Simulation summary

When TlSe-type In$_{0.5}$Ga$_{0.5}$Te (at 4 GPa) is calculated with r²SCAN, the a-axis lattice constant is 8.122 Å, the lattice parameter c is 6.628 Å, the mass density is 6.680 g/cc, the average nearest-neighbor distance is 2.799 Å, the shortest In–X distance (X in the first shell) is 3.314 Å and the longest In bond length in the first coordination shell is 3.419 Å.

We ran HSE06 on BaSrAg$_{4}$Ge$_{2}$Si$_{2}$ (space group No. 38) (+1.5% biaxial strain in the (001) plane) and found that its volume is 22.1 Å^3/atom.

We ran HSE12s on WSi$_{3}$C$_{4}$ (space group No. 38) (-1.5% biaxial strain in the (001) plane) and found that its average DOS within approximately ±0.2 eV of the Fermi level is 0.137 states/eV per atom, its strain energy per atom is 6.270 meV per atom and its mean biaxial stress (tension positive) is -6.225 GPa.

When the magnesium beryllium copper fluoride MgBeCu$_{2}$F$_{8}$ (space group No. 2) is calculated with BEEF-vdW, the formation energy from the elements is -2.45 eV/atom.

When SnHfSi$_{2}$O$_{8}$ (space group No. 10) is calculated with r²SCAN, the m$_{h}$* (harmonic average over directions) is 1.546 m_e.

We ran r2SCAN+D3(BJ) on the titanium tin platinum sulfide TiSnPtS$_{6}$ (space group No. 156) and found that its lowest ω$_{opt}$(Γ) (< 0 if imaginary) is 23.35 cm⁻¹.

We ran PET-MAD-S 1.6 (machine-learned potential) on intermetallic Sc$_{4}$Pd$_{4}$AgAu$_{3}$ (space group No. 44) and found that its formation energy from the elements is -0.82 eV/atom.

We ran optB86b-vdW on intermetallic Hf$_{2}$PdNi$_{3}$Al$_{2}$ (space group No. 115) and found that its volume is 14.5 Å^3/atom.

We ran r²SCAN on monoclinic C4GaTa2Ti (space group P2/m, No. 10) and found that its average DOS within approximately ±0.2 eV of the Fermi level is 0.205 states/eV per atom.

We ran r²SCAN on epsilon-Ag$_{3}$Sn (-1% biaxial strain in the (001) plane) and found that its calculated band gap is 0.00 eV. As measured, unstrained Ag3Sn (Pmmn) has a band gap of 0 eV (a metal, no gap).

We ran r2SCAN+D3(BJ) on CdI2-type HfS$_{2}$ (+0.75% biaxial strain in the (0001) plane) and found that its perpendicular strain ε$_{⊥}$ along the (0001) normal is -0.325 %.

We ran r²SCAN on SrMg$_{2}$Si$_{2}$O$_{7}$ (space group No. 44) and found that its static dielectric constant ε$_{0}$ is 21.0.

When the niobium cobalt silicide NbCoSi$_{2}$ (space group No. 129) is calculated with r²SCAN (remark: without LO-TO splitting), the maximum zone-center phonon frequency (no LO-TO splitting) is 429 cm⁻¹.

When intermetallic HfAuMg$_{2}$ (space group No. 216) is calculated with PBEsol, the average DOS within approximately ±0.2 eV of the Fermi level is 0.458 states/eV per atom.

When the indium selenide In$_{2}$Se (space group No. 164) (-1% biaxial strain in the (11-20) plane) is calculated with r²SCAN, the a-axis lattice constant is 4.111 Å, the lattice parameter c is 5.497 Å, the mass density is 6.316 g/cc, the average nearest-neighbor distance is 2.917 Å, the shortest In–X distance (X in the first shell) is 2.917 Å and the longest In bond length in the first coordination shell is 3.155 Å. As measured, unstrained In2Se (phase not stated) has a density of 6.17 g/cm³.

We ran LDA on the calcium tungsten nitride Ca$_{3}$W$_{2}$N$_{6}$ (space group No. 139) and found that its average DOS within approximately ±0.4 eV of the Fermi level is 0.096 states/eV per atom.

When Sc6CoPtCu4 (space group C2/m) is calculated with PBEsol, the volume is 16.4 Å^3/atom.

We ran r2SCAN+D3(BJ) on the magnesium calcium oxide MgCaO$_{2}$ (space group No. 166) and found that its calculated band gap is 4.99 eV.

We ran BEEF-vdW on Cs3Ag2AuCl6 (space group C2/m) and found that its conduction-band effective mass is 0.67 m_e.

We ran r²SCAN on the zirconium copper antimonide ZrCu$_{5}$Sb (space group No. 123) and found that its volume is 16.1 Å^3/atom.

We ran r²SCAN on KNa2YCl6 (space group R3) and found that its formation energy from the elements is -2.36 eV/atom.

We ran HSE06 on Sr$_{2}$CdB$_{2}$O$_{6}$ (space group No. 12) and found that its calculated band gap is 4.93 eV.

When Hf3S4Te2 (space group C2/m) (-1% biaxial strain in the (100) plane) is calculated with r2SCAN+D3(BJ), the calculated band gap is 0.00 eV.

We ran r²SCAN on Mg4Zn2In (space group R-3m) (on the lattice of Mg4Au2In) and found that its average DOS within approximately ±0.2 eV of the Fermi level is 0.353 states/eV per atom.

When InSbGeTe$_{4}$ (space group No. 160) (+1% biaxial strain in the (0001) plane) is calculated with rVV10, the volume is 32.1 Å^3/atom.

We ran PBE0 on Ba$_{4}$N$_{2}$HCl (space group No. 166) and found that its elastic stiffness constant C$_{33}$ is 65.16 GPa, its elastic stiffness constant C$_{44}$ is 19.39 GPa, its Poisson's ratio (Hill) is 0.279, its longitudinal wave velocity of the polycrystalline aggregate is 3.644 km/s, its transverse sound velocity v$_{t}$ of the polycrystalline aggregate is 2.018 km/s and its θ$_{D}$ from the mean sound velocity is 226.5 K.

When Nb$_{2}$O$_{2}$IBr$_{3}$ (space group No. 1) (+3% uniaxial strain along [010]) is calculated with r2SCAN+D3(BJ), the calculated minimum vertical band gap is 1.110 eV.

We ran MS-PBEl on intermetallic Mo$_{3}$Ag (space group No. 10) and found that its formation energy from the elements is 0.37 eV/atom.

We ran PET-MAD-S 1.6+D3(BJ) (machine-learned potential) on the gold indium sulfide AuInS$_{2}$ (space group No. 166) (-1% uniaxial strain along [0001]) and found that its strain energy per atom is 1.524 meV per atom and its σ$_{uniaxial}$ (tensile > 0) is -2.071 GPa.

When ordered Mg$_{1.5}$Zn$_{0.5}$Si (space group No. 224) is calculated with PET-OMat-S (machine-learned potential), the transverse sound velocity v$_{t}$ of the polycrystalline aggregate is 3.805 km/s and the θ$_{D}$ from the mean sound velocity is 459.2 K.

When Ca$_{4}$AsSeSCl (space group No. 119) (+0.5% uniaxial strain along [100]) is calculated with PBEsol (remark: without LO-TO splitting), the maximum zone-center phonon frequency (no LO-TO splitting) is 227 cm⁻¹.

When intermetallic MgHfIrAl (space group No. 216) is calculated with HSE06, the elastic stiffness constant C$_{44}$ is 118.8 GPa, the Poisson's ratio (Hill) is 0.298, the longitudinal wave velocity of the polycrystalline aggregate is 4.910 km/s, the transverse sound velocity v$_{t}$ of the polycrystalline aggregate is 2.633 km/s and the θ$_{D}$ from the mean sound velocity is 346.4 K.